First-principles data

SiO2(101) (α-cristobalite, 4.9 single silanols/nm²), band of the Zr-O stretch of O bonded to Hf and Zr (mixed with the Hf-O stretch of O bonded to Hf and Zr; one mode per cell) at the reacting site after the step Hf-O-H* + ZrCl4 → Hf-O-ZrCl3* + HCl (earlier: HfCl4 binds at O-H and loses Cl as HCl, then H2O replaces the grafted group's Cl with OH, releasing HCl (three times)), 1.6 nm² per periodic cell
functional: rev-vdW-DF2
remark: such values missed their lab check in r2SCAN+rVV10; the product may have lower forms; less sure, as it couples to atoms that were held
wave number (harmonic): 606 cm-1